TiMnPb (P6_3/mmc) | vdW-DF (remark: doubtful: it includes the strain energy of another functional's geometry) | heat of formation 0.19 eV atom⁻¹
Zn5Se2Te3 (I-4m2) | TM | mean atomic volume 25.6 Å^3/atom
Zr3In (Pmmm) | r2SCAN meta-GGA | electronic density of states near the Fermi level (within about 0.2 eV) 1.166 states/eV per atom | orientationally averaged unscreened plasma frequency 4.023 eV | directionally averaged resistivity–mean free path product 11.51 10⁻¹⁶ Ω m²
Hf3ZrCN3 (Pm-3m) | PET-OMat-S (machine-learned potential) | B_0 248 GPa
LiBrF6 (R-3m) | DFT (PBEsol) (remark: doubtful: two programs disagree under PBEsol) | average electron effective mass 2.72 m_e
VAgZn2 (P4/mmm) | DFT (PBEsol) | min. optical phonon freq. at Γ (imag. as negative) 95.71 cm-1 | phonon contribution to the basal-plane electrical resistivity at 300 K 17.56 uOhm cm | ρ_c (phonon-limited, 300 K) 23.86 uOhm cm | e-ph coupling constant 0.393 | 300 K electron mean free path 6.330 nm
MgCd4S2Se3 (R3m), under uniaxial strain of -4.5% in the [0001] direction | r2SCAN meta-GGA | min. optical phonon freq. at Γ (imag. as negative) 25.33 cm-1 | mean clamped-ion dielectric constant 5.685 | polarization-averaged long-wavelength refractive index 2.384
AgScZr2 (Pmm2) | DFT (PBEsol) | min. optical phonon freq. at Γ (imag. as negative) 97.78 cm-1 | phonon contribution to the basal-plane electrical resistivity at 300 K 52.98 uOhm cm | ρ_c (phonon-limited, 300 K) 66.77 uOhm cm | e-ph coupling constant 0.680 | 300 K electron mean free path 2.755 nm